DFT results

Calculations on the reaction N-H* + MoCl5 → N-MoCl4* + HCl at a full inhibitor layer of acetylacetone (enol) (bound by Hacac + NH2* → C5H7O2* + NH3; 3.4 per nm²) on a-Si3N4 with 4.3 NH2/nm² and 4.3 NH/nm² (in-plane cell area 1.16 nm²) with optB88-vdW//r2SCAN+rVV10 (remark: not checked against measurements; from a constrained structure, not a true saddle; its edge-sharing tetrahedra may be unusually reactive; one patch of a glass that a learned potential made; the slab has a lower form) yield a transition-state energy (relative to the separated reactants) of 4.71 eV, an activation barrier (from the adsorbed state) of 6.26 eV and a shift of the transition-state energy by the inhibitor (inhibited less uninhibited surface, each at its best site) of 5.73 eV.